Calculated properties

At the hybrid DFT (HSE06) level, the (010) surface of SrYAgSTe2 (Cmcm) (21.4 Å film) shows an EA of 2.17 eV.

At the HISS level, a 2D form of Mo<sub>2</sub>S<sub>2</sub>SeTe (remark: doubtful) shows an EA of 3.54 eV.

According to DFT-PBEsol, a (100) slab of cadmium zinc telluride Cd<sub>3</sub>Zn<sub>2</sub>Te<sub>5</sub> (I-4m2) (6.7 Å film) has an EA of 3.73 eV.

According to DFT (r2SCAN), a (10-10) slab of cadmium tin selenide CdSn<sub>3</sub>Se<sub>4</sub> (R-3m) (3.6 Å film) has an EA of 4.33 eV.

According to DFT (r2SCAN), a (11-20) slab of BeCd<sub>3</sub>S<sub>2</sub>Te<sub>2</sub> (R3m) (4.2 Å film) has an EA of 3.36 eV.

At the rVV10 level, a 2D form of Br<sub>2</sub>NbS<sub>2</sub> (C2/m) (3 layers) shows an EA of 4.31 eV.

At the HISS level, a (010) slab of Pb<sub>3</sub>Se<sub>2</sub>SnTe<sub>2</sub> (Cm) (6.6 Å film) shows an EA of 3.90 eV.

According to r2SCAN+D3(BJ), a sheet of GeSbTe (Pnna) (2 layers) has an EA of 3.92 eV.

At the DFT-PBEsol level, the (101) surface of BaAl2Te4 (P4/nbm) (10.5 Å film) (remark: doubtful: the cells may differ in a second way, such as a distortion that only some of them made, so their differences needn't come from the stated change) shows an EA of 3.68 eV.

At the hybrid DFT (HSE06) level, a (110) slab of potassium chromium hydride K<sub>3</sub>CrH<sub>6</sub> (Fm-3m) (8.9 Å film) shows an EA of 1.72 eV.

At the r2SCAN+rVV10 level, a (010) slab of Bi<sub>2</sub>Ge<sub>2</sub>Se<sub>5</sub> (Cm) (8.6 Å film) shows an EA of 4.38 eV.

At the hybrid DFT (HSE06) level, a (100) slab of B<sub>2</sub>C<sub>2</sub>Sr (P4/mbm) (13.5 Å film) shows an EA of 3.86 eV.

At the DFT (LDA) level, a (11-20) slab of strontium indium nitride SrIn<sub>2</sub>N<sub>2</sub> (P6<sub>3</sub>/mmc) (3.5 Å film) shows an EA of 2.28 eV.

At the HSE12 level, a 2D form of Hf<sub>2</sub>STe<sub>3</sub> (C2/m) (1 layer) shows an EA of 4.59 eV.

According to DFT (LDA), a (110) slab of Ge<sub>2</sub>STe (P2<sub>1</sub>/m) (13.1 Å film) has an EA of 4.31 eV.

At the DFT (r2SCAN) level, a (100) slab of B<sub>2</sub>PbSe<sub>4</sub> (I422) (11.1 Å film) shows an EA of 3.87 eV.

According to r2SCAN+D3(BJ)-ATM, the (11-20) surface of Zn4SSe3 (P3m1) (9.8 Å film) has an EA of 3.42 eV.

At the HSEsol level, a (100) slab of indium gallium aluminum antimonide In<sub>2</sub>GaAl<sub>2</sub>Sb<sub>5</sub> (I-4m2) (6.7 Å film) shows an EA of 4.49 eV.

According to PBEsol+D3, a (0001) slab of Sn (P6<sub>3</sub>/mmc) (7.6 Å film, hydrogen-capped) has an EA of 4.18 eV.

According to MS-PBEl, a (11-20) slab of yttrium lutetium oxide YLuO<sub>3</sub> (R3c) (11.4 Å film) has an EA of 1.84 eV.

At the DFT (LDA) level, a (010) slab of IMgSbSe<sub>2</sub> (C2/m) (8.1 Å film) shows an EA of 4.33 eV.

At the HISS level, a (11-20) slab of Cd<sub>3</sub>Mg<sub>2</sub>SSe<sub>4</sub> (R3m) (8.4 Å film) shows an EA of 3.68 eV.

According to hybrid DFT (HSE06), a (100) slab of indium gallium aluminum arsenide In<sub>2</sub>GaAl<sub>2</sub>As<sub>5</sub> (C2) (13.9 Å film) has an EA of 3.35 eV.

At the hybrid DFT (HSE06) level, a (010) surface slab of GeMn<sub>2</sub>O<sub>4</sub> (about 14 Å thick, with Zn for the outermost Mn) (remark: doubtful) shows an EA of 3.91 eV.